crystal & symmetry & system & functional & result \\
\hline
Cs3SbO4 & Imm2 & - & LDA+U & conduction-band effective mass 0.39 mₑ \\
ordered Cd0.25Hg0.5Zn0.25Te & I-4 & (001) biaxial strain, ε = -0.8% & Stillinger-Weber (force field) & E_strained − E_unstrained 0.739 meV per atom; mean in-plane stress σ_∥ (positive = tensile) -0.458 GPa \\
Ti2Si & I4/mcm & - & HSE & formation energy -0.75 eV atom⁻¹ \\
W2RuAg & P4/mmm & - & r²SCAN & volume 15.3 A^3/atom \\
Co8Li3ZnGe4 & I4/mmm & - & GGA-PBEsol & bulk modulus 139 GPa \\
Mn3N & P6322 & -0.8% biaxial strain in the (10-10) plane & r²SCAN & highest spin moment of any atom 3.164 Bohr magnetons; E_strained − E_unstrained 1.427 meV per atom; mean in-plane stress σ_∥ (positive = tensile) -2.452 GPa \\
wolframite-type NiMoO4 & P2/c & - & HSE & volume 10.6 A^3/atom \\
Ba4Zr3O10 & I4/mmm & at 12 GPa & HSE & theoretical bandgap energy 4.85 eV \\
C4H6N2S2Sn & Pmmn & - & r2SCAN+rVV10+SOC & theoretical bandgap energy 4.17 eV \\
beta-acetonitrile (MeCN) & - & 2 GPa & rVV10 & conduction-band effective mass 1.04 mₑ \\
Sc3Mn2PtGe3 & Amm2 & treated as non-magnetic & r²SCAN & density of states N(E) averaged over approximately E_F ± 0.2 eV 0.574 states/eV per atom; E − E_FM (FM-initialized reference) 1027 meV per Mn atom \\
MgSmPd4In2 & R-3m & - & MACE-MPA-0 (machine-learned potential) & bulk modulus 92 GPa \\